Relaxed structures from a DFT study of these cases:
- an O vacancy with added 2 F near the interface of amorphous Al2O3 on SnO(001)
- an O vacancy near the interface of amorphous Al2O3 on SnO(001)

They can include metastable forms and reference structures, such as a clean host or a free molecule. Learned potentials proposed many of the starting structures, and made any amorphous part.

A periodic cell (Al50F2O122Sn48), relaxed in r2SCAN+rVV10:
222
Lattice="10.7281 0 0 0 10.7281 0 0 0 28.4067" pbc="T T T"
Sn 7.117 1.979 1.727
Sn 4.555 4.677 1.733
Sn 9.972 4.735 1.7
Sn 7.166 7.386 1.705
Sn 9.727 10.117 1.719
Sn 1.782 2.06 1.773
Sn 1.839 7.476 1.891
Sn 4.313 10.043 1.902
O 8.578 3.362 2.77
O 8.617 6.047 2.842
O 5.683 0.625 2.914
O 0.335 0.754 2.875
O 5.934 5.993 2.906
O 3.251 6.08 2.879
O 5.73 8.67 2.877
O 8.42 8.73 2.936
O 0.363 8.814 2.892
O 2.996 0.721 3.045
O 8.358 0.699 2.999
O 5.892 3.306 2.965
O 0.52 3.436 3.001
O 3.212 3.393 2.952
O 0.582 6.128 2.953
O 3.042 8.737 3.197
Sn 9.799 2.067 4.043
Sn 7.276 4.674 4.003
Sn 9.827 7.412 4.04
Sn 4.47 2.037 4.107
Sn 1.884 4.735 4.087
Sn 4.538 7.331 4.107
Sn 7.074 10.042 4.072
Sn 1.633 10.142 4.142
Sn 7.167 1.927 6.597
Sn 1.808 1.995 6.609
Sn 9.943 4.616 6.587
Sn 4.583 4.676 6.596
Sn 7.208 7.298 6.595
Sn 1.843 7.366 6.597
Sn 4.428 10.049 6.605
Sn 9.788 9.98 6.608
O 0.4 0.622 7.71
O 8.589 3.241 7.7
O 3.214 3.365 7.715
O 8.611 5.928 7.73
O 3.249 6.046 7.733
O 0.426 8.665 7.745
O 5.801 8.671 7.675
O 5.763 0.614 7.773
O 8.438 0.567 7.806
O 3.081 0.682 7.807
O 0.529 3.301 7.834
O 5.905 3.304 7.765
O 0.574 5.986 7.75
O 5.932 5.988 7.816
O 8.48 8.605 7.818
O 3.123 8.723 7.808
Sn 9.852 1.925 8.888
Sn 4.493 2.001 8.911
Sn 7.268 4.605 8.89
Sn 1.899 4.677 8.884
Sn 9.892 7.285 8.896
Sn 4.531 7.365 8.889
Sn 1.751 10.032 8.911
Sn 7.108 9.961 8.903
Sn 9.986 4.402 11.332
Sn 4.535 4.756 11.366
Sn 7.124 7.255 11.415
Sn 1.977 7.388 11.447
Sn 9.892 9.927 11.407
Sn 7.217 1.684 11.533
Sn 1.948 1.864 11.526
Sn 4.454 10.082 11.759
O 3.225 3.43 12.34
O 8.688 5.758 12.449
O 0.652 5.868 12.419
O 0.45 0.506 12.531
O 8.546 3.08 12.53
O 0.454 8.542 12.545
O 8.495 0.357 12.637
O 0.537 3.162 12.609
F 5.932 3.298 12.558
O 3.329 6.102 12.577
O 8.521 8.415 12.607
O 5.842 8.641 12.639
O 6.011 5.888 12.666
O 3.128 8.745 12.866
O 5.851 0.607 13.007
O 3.108 0.715 13.075
Sn 9.946 7.119 13.42
Sn 1.988 4.548 13.613
Sn 7.384 4.59 13.746
Sn 9.925 1.839 13.78
Sn 4.558 7.303 13.933
Sn 7.258 9.801 13.896
Sn 1.695 9.973 13.99
Sn 4.525 1.726 14.33
O 10.412 4.539 15.626
F 4.619 10.639 15.665
Al 10.354 6.512 15.933
O 1.448 6.226 16.091
O 3.003 8.726 16.3
Al 1.296 4.503 16.55
O 0.062 8.18 16.666
O 8.867 6.045 16.916
O 2.543 3.471 17.021
Al 1.846 7.69 16.976
Al 9.453 4.371 17.107
Al 3.907 9.896 17.241
O 8.834 0.037 17.265
O 0.466 1.68 17.269
O 8.54 2.96 17.538
O 5.734 4.042 17.622
Al 9.822 9.287 17.618
O 3.263 0.7 17.844
Al 9.606 1.522 17.849
Al 2.089 2.012 17.819
O 8.269 8.533 17.934
O 5.612 9.4 17.901
O 0.204 4.684 18.062
Al 7.27 10.188 18.128
Al 6.876 2.978 18.342
O 4.277 6.628 18.436
Al 8.263 6.85 18.376
O 6.643 1.23 18.646
O 1.661 7.062 18.646
O 6.646 6.679 18.875
Al 5.367 7.938 18.916
O 3.051 9.267 18.942
Al 5.652 5.166 18.964
O 10.663 9.435 19.181
Al 0.416 5.901 19.372
O 9.509 1.242 19.568
O 9.374 6.186 19.573
Al 3.001 0.221 19.689
O 2.135 1.921 19.66
Al 3.158 6.12 19.666
O 7.016 4.099 19.753
Al 1.573 8.56 19.868
O 7.615 10.11 19.922
O 1.815 4.989 20.181
Al 6.372 0.774 20.412
O 4.501 5.128 20.406
Al 9.475 10.068 20.415
O 4.514 0.57 20.582
O 5.591 8.402 20.66
Al 2.027 3.279 20.79
O 0.478 7.279 20.752
Al 9.913 2.025 21.04
O 2.931 7.343 20.99
O 1.888 9.97 21.008
Al 9.342 6.691 21.343
O 8.865 8.472 21.279
O 6.177 2.296 21.369
Al 7.174 3.889 21.523
Al 7.143 8.999 21.484
O 0.501 3.048 21.582
O 10.008 0.397 21.791
O 3.493 3.151 21.783
O 8.775 3.15 21.792
Al 4.555 1.771 21.907
O 7.793 5.806 21.867
Al 4.389 7.91 21.876
Al 1.413 6.427 22.05
O 6.794 10.68 22.063
Al 4.271 4.827 22.197
O 10.507 5.587 22.324
O 4.912 6.481 22.706
Al 2.037 9.484 22.684
Al 10.034 3.904 22.895
O 2.556 5.284 22.874
O 3.792 9.202 22.933
O 5.953 4.314 22.976
Al 6.656 6.337 23.113
O 6.826 8.234 23.058
O 1.428 7.852 23.196
Al 10.44 0.571 23.503
O 4.329 1.063 23.51
Al 7.326 0.6 23.575
O 1.303 10.611 23.795
O 10.415 2.289 23.906
O 7.234 2.257 24.093
O 8.889 10.668 24.09
O 9.053 4.399 24.319
Al 4.607 9.968 24.314
Al 5.806 3.345 24.635
O 3.936 3.67 24.612
Al 2.592 4.822 24.604
O 7.085 6.619 24.818
O 6.356 10.388 24.79
Al 1.389 7.447 24.905
Al 6.872 8.43 24.867
Al 3.673 1.826 25.044
O 1.012 4.291 25.179
O 5.075 8.4 25.234
Al 8.33 2.976 25.394
O 2.829 6.435 25.386
O 10.615 6.717 25.438
Al 0.424 2.535 25.545
O 3.54 10.602 25.593
O 2.034 1.826 25.654
Al 10.029 5.021 25.676
O 5.232 2.023 25.844
O 1.369 8.91 25.79
Al 1.625 10.724 25.771
O 10.633 0.575 25.947
O 6.92 4.014 25.871
Al 9.034 10.588 25.878
O 8.418 8.849 26.005
Al 7.007 5.699 26.321
Al 4.262 7.199 26.276
Al 6.258 0.731 26.388
O 7.962 1.171 26.395
O 9.791 3.313 26.427
Al 9.543 7.541 26.656
O 8.713 5.966 26.84
O 5.491 6.216 26.973
Al 3.827 9.991 27.343
O 3.369 8.236 27.419
Al 1.547 8.688 27.58
O 5.463 10.506 27.564
O 2.084 10.406 27.668
O 10.639 8.124 27.879

A periodic cell (Al50F2O122Sn48), relaxed in HSE06+D3(BJ):
222
Lattice="10.7281 0 0 0 10.7281 0 0 0 28.4067" pbc="T T T"
Sn 7.128 1.937 1.785
Sn 1.779 2.055 1.818
Sn 4.567 4.666 1.779
Sn 9.966 4.694 1.757
Sn 7.174 7.341 1.763
Sn 9.725 10.081 1.78
Sn 1.837 7.482 1.912
Sn 4.321 10.035 1.923
O 8.583 3.309 2.829
O 0.336 0.74 2.905
O 8.627 5.991 2.905
O 3.256 6.093 2.891
O 5.728 8.643 2.892
O 0.365 8.796 2.948
O 5.681 0.594 2.966
O 5.9 3.274 3
O 3.22 3.401 2.989
O 5.941 5.962 2.969
O 0.592 6.118 2.965
O 8.419 8.674 2.99
O 8.361 0.644 3.054
O 2.999 0.724 3.067
O 0.525 3.422 3.058
O 3.044 8.745 3.21
Sn 4.469 2.021 4.135
Sn 9.808 2.031 4.089
Sn 7.276 4.633 4.053
Sn 1.891 4.739 4.109
Sn 4.532 7.326 4.126
Sn 9.84 7.374 4.08
Sn 7.068 9.998 4.11
Sn 1.647 10.134 4.166
Sn 7.168 1.897 6.614
Sn 1.81 1.992 6.624
Sn 9.942 4.588 6.602
Sn 4.584 4.668 6.61
Sn 7.208 7.268 6.609
Sn 1.844 7.364 6.61
Sn 4.431 10.042 6.622
Sn 9.792 9.954 6.623
O 0.4 0.608 7.71
O 8.59 3.201 7.709
O 3.216 3.371 7.725
O 8.614 5.889 7.739
O 0.576 5.971 7.743
O 3.251 6.052 7.735
O 5.802 8.65 7.674
O 8.439 0.527 7.812
O 5.762 0.594 7.796
O 3.08 0.688 7.815
O 5.907 3.284 7.761
O 5.933 5.969 7.831
O 8.481 8.566 7.822
O 0.427 8.651 7.764
O 3.125 8.728 7.817
O 0.53 3.286 7.852
Sn 9.855 1.897 8.887
Sn 4.495 1.994 8.913
Sn 7.267 4.577 8.891
Sn 1.898 4.675 8.88
Sn 9.893 7.258 8.894
Sn 4.531 7.359 8.886
Sn 7.111 9.929 8.902
Sn 1.755 10.028 8.911
Sn 9.983 4.382 11.322
Sn 4.526 4.764 11.346
Sn 7.124 7.235 11.4
Sn 1.964 7.381 11.421
Sn 9.897 9.902 11.391
Sn 7.23 1.657 11.505
Sn 1.947 1.874 11.5
Sn 4.46 10.076 11.706
O 3.204 3.454 12.306
O 0.65 5.86 12.396
O 0.447 0.491 12.497
O 8.546 3.04 12.508
F 5.932 3.286 12.513
O 8.703 5.717 12.452
O 3.327 6.114 12.547
O 0.446 8.52 12.535
O 8.492 0.319 12.608
O 0.534 3.151 12.598
O 8.517 8.368 12.6
O 5.84 8.631 12.585
O 6.016 5.881 12.655
O 3.127 8.758 12.806
O 5.847 0.585 12.97
O 3.11 0.722 13.025
Sn 9.949 7.093 13.405
Sn 1.979 4.553 13.59
Sn 7.378 4.566 13.722
Sn 9.93 1.819 13.751
Sn 4.552 7.314 13.887
Sn 7.25 9.777 13.858
Sn 1.705 9.975 13.939
Sn 4.53 1.706 14.288
O 10.424 4.544 15.646
F 4.627 10.661 15.688
Al 10.361 6.515 15.93
O 1.453 6.24 16.09
O 3.006 8.741 16.316
Al 1.302 4.522 16.558
O 0.062 8.191 16.661
O 8.882 6.053 16.922
O 2.537 3.468 16.994
Al 1.842 7.707 16.968
Al 9.478 4.386 17.132
O 8.844 0.047 17.274
O 0.465 1.695 17.284
Al 3.91 9.904 17.257
O 8.562 2.981 17.57
O 5.754 4.053 17.634
Al 9.831 9.296 17.624
Al 2.089 2.024 17.819
O 3.253 0.708 17.851
Al 9.613 1.53 17.867
O 8.28 8.546 17.936
O 5.629 9.416 17.908
O 0.229 4.713 18.074
Al 7.285 10.201 18.139
Al 6.892 2.996 18.36
O 4.303 6.644 18.44
Al 8.281 6.866 18.375
O 1.683 7.086 18.641
O 6.665 1.247 18.658
O 6.665 6.691 18.867
Al 5.392 7.952 18.914
O 3.077 9.287 18.949
Al 5.665 5.185 18.964
O 10.678 9.448 19.177
Al 0.437 5.935 19.375
O 9.528 1.24 19.581
O 9.396 6.214 19.569
Al 3.015 0.243 19.686
O 2.156 1.95 19.656
Al 3.177 6.149 19.665
O 7.019 4.12 19.764
Al 1.597 8.582 19.86
O 7.631 10.124 19.926
O 1.834 5.022 20.185
Al 6.382 0.786 20.415
O 4.509 5.145 20.396
Al 9.496 10.086 20.413
O 4.527 0.599 20.575
O 0.502 7.305 20.741
O 5.614 8.416 20.653
Al 2.045 3.307 20.78
Al 9.935 2.029 21.046
O 2.953 7.368 20.984
O 1.907 9.99 20.996
Al 9.36 6.711 21.335
O 8.882 8.489 21.274
O 6.197 2.305 21.369
Al 7.19 3.9 21.523
Al 7.163 9.019 21.471
O 0.513 3.074 21.555
O 10.033 0.405 21.791
O 3.509 3.173 21.772
O 8.793 3.163 21.773
Al 4.571 1.796 21.894
O 7.819 5.822 21.864
Al 4.414 7.927 21.864
Al 1.437 6.442 22.028
O 6.799 10.692 22.053
Al 4.288 4.847 22.18
O 10.529 5.607 22.298
O 4.935 6.496 22.684
Al 2.059 9.491 22.664
Al 10.053 3.925 22.858
O 2.58 5.305 22.86
O 3.812 9.217 22.916
O 5.965 4.33 22.958
O 6.836 8.252 23.039
Al 6.673 6.361 23.089
O 1.454 7.862 23.176
Al 10.456 0.581 23.507
O 4.348 1.083 23.49
Al 7.329 0.622 23.558
O 1.323 10.618 23.768
O 10.436 2.308 23.866
O 7.249 2.277 24.075
O 8.888 10.689 24.059
O 9.079 4.416 24.285
Al 4.625 9.989 24.289
Al 5.819 3.36 24.614
O 3.952 3.683 24.594
Al 2.616 4.84 24.583
O 7.097 6.643 24.79
Al 6.884 8.448 24.842
O 6.367 10.405 24.771
Al 1.418 7.458 24.879
Al 3.689 1.841 25.018
O 1.035 4.309 25.151
O 5.091 8.425 25.219
Al 8.348 3.007 25.353
O 2.854 6.448 25.369
O 10.643 6.73 25.404
Al 0.444 2.559 25.495
O 2.045 1.838 25.617
Al 10.052 5.037 25.638
O 3.556 10.624 25.561
Al 1.64 0.009 25.726
O 5.246 2.044 25.82
O 6.939 4.038 25.836
O 1.399 8.922 25.756
Al 9.034 10.602 25.838
O 10.641 0.578 25.875
O 8.438 8.862 25.968
Al 7.027 5.721 26.287
Al 4.283 7.221 26.258
Al 6.264 0.748 26.366
O 7.969 1.173 26.38
O 9.811 3.326 26.383
Al 9.57 7.557 26.613
O 8.737 5.985 26.796
O 5.516 6.242 26.945
Al 3.833 10.009 27.305
O 3.382 8.254 27.401
Al 1.563 8.711 27.542
O 5.454 10.542 27.546
O 2.097 10.424 27.629
O 10.665 8.137 27.834
